Computed values

* Ta2V3Co (R-3m): DFT (r2SCAN) density of states within about 0.2 eV of the Fermi energy 1.142 states/eV per atom
* TaW2S2Se4 (P3m1): r2SCAN+rVV10 density of states within about 0.2 eV of the Fermi energy 0.438 states/eV per atom
* Au6In (P4/mmm, No. 123), same cell size and shape as Au6Ag: SOGGA density of states within about 0.2 eV of the Fermi energy 0.301 states/eV per atom
* B2 PdAl, under biaxial strain of -1.2% in the (001) plane: DFT (r2SCAN) density of states within about 0.2 eV of the Fermi energy 0.299 states/eV per atom, ⟨v_F⟩ 10.98 10⁵ m/s